DFT results

compound  space group  case  method  result
CuFeO3  R-3  start: r²SCAN  spin-polarised G0W0@r²SCAN  energy of the lowest unoccupied d state above the CBM (G0W0 from r2SCAN) 0.00 eV
rucklidgeite (Bi2PbTe4)  -  -  r²SCAN+rVV10  κ_L along the highest-κ direction at 300 K (r2SCAN, BTE) 1.55 W m⁻¹ K⁻¹
AlEr2Fe3  R-3m  (02-21) face  r²SCAN  electron work function 3.57 eV
Al2GaNi5  Cmmm  -  r²SCAN  spin polarization P of the electric current (P < 0 for minority spin) 0.00 %; lowest Drude plasma frequency in any crystal direction 3.61 eV; highest Drude plasma frequency along any direction 4.39 eV; resistivity scaling figure of merit ρ_0 × λ 13.1 10⁻¹⁶ Ω m²; resistivity times electron mean free path along the axis where the product is smallest 10.9 10⁻¹⁶ Ω m²; ρλ along the worst axis 16.9 10⁻¹⁶ Ω m²
Cu2CdSiSe2S2  C2  -  HSE06  formation energy per atom -0.59 eV per atom
Mo6NdTe8  R-3  -  r²SCAN+rVV10, from the Fermi surface  mean free-carrier plasma frequency ω_pl 1.28 eV
AlAsSeZn  Pmn21  bands: hse06, direction: fastest, kelvin: 300, field: 100, length: 50  ensemble Monte Carlo (on r²SCAN's valleys corrected by HSE06)  peak drift velocity v_p of electrons 1.12 10⁷ cm/s; applied field needed to bring electrons to 90% of their highest drift velocity 14 kV/cm; drop in electron drift velocity from its peak to its value at twice the peak field 9 %; electron drift velocity at 100 kV/cm 1.08 10⁷ cm/s; average electron energy at 100 kV/cm 0.355 eV; electron v_avg from x = 0 to 50 nm under an applied field of 100 kV/cm 2.20 10⁷ cm/s
La3LiSe4  Cmmm  -  r²SCAN+rVV10  reflectance difference between polarizations at 633 nm 4 points; a* minus b* in the CIE L*a*b* colour space -4.8
CaCu2O4  I41/a  -  r²SCAN+U  Γ_4ph/Γ_total of heat-carrying phonons at 300 K (r2SCAN+U, BTE) 3.5 %
xenotime-type dysprosium arsenate  -  -  HSE06  density ρ 6.38 g/cm3; formation energy with respect to competing phases -216 meV per atom
Pd2SrZn2  I4/mmm  -  r²SCAN  K_0 79 GPa
YZnAsO  P4/nmm  -  r²SCAN  density ρ 5.91 g/cm3; formation energy with respect to competing phases -27 meV per atom; E_coh per atom 4.86 eV per atom
HgAu3I3  C2/m  -  r²SCAN+rVV10  K_0 17 GPa
LaTcSi  P4/nmm  -  Meep, on r²SCAN  wire-grid extinction ratio (ER) at λ = 365 nm 30.4 dB; optical transmission through the wire-grid polarizer (WGP) at 365 nm 65 %
BaBi2CaMg  Cmc21  temperature: 300  HSE06  largest principal value of the lattice thermal conductivity tensor at 300 K (HSE06, phonon BTE) 2.14 W m⁻¹ K⁻¹; directionally averaged lattice thermal conductivity κ_L of the isotopically pure crystal at 300 K from the HSE06 phonon BTE 1.62 W m⁻¹ K⁻¹; four-phonon scattering rate normalized to the total rate for heat-carrying phonons at 300 K (BTE at the HSE06 level) 11.6 %; MFP below which phonons contribute 50% of κ_lat at 300 K (HSE06, BTE) 23.3 nm; lattice contribution to the a-axis thermal conductivity at 300 K (HSE06 + BTE) 2.14 W m⁻¹ K⁻¹; κ_lat along the b axis at 300 K from the phonon Boltzmann equation in HSE06 1.51 W m⁻¹ K⁻¹
InSbSe  Pnma  temperature: 600, bands: hse06, doping: 19  Boltzmann transport at a constant relaxation time (r²SCAN's bands fitted to HSE06's, with spin-orbit coupling)  S (n_e = 10¹⁹ cm⁻³, T = 600 K, constant τ) -378 uV/K; electron inertial (conductivity) effective mass at 600 K for n = 10¹⁹ cm⁻³ 0.40 mₑ; electron Fermi-surface complexity factor (carrier density 10¹⁹ cm⁻³, T = 600 K) 3.6; peak thermoelectric power factor (PF) for electrons at 600 K with a constant relaxation time of 10 fs 30.1 μW/(cm K²); n-type PF_max (best axis, 600 K, τ = 10 fs) 42.2 μW/(cm K²); ratio of the maximum n-type power factor along the best axis to the worst-axis power factor at the same carrier concentration and 600 K 2.1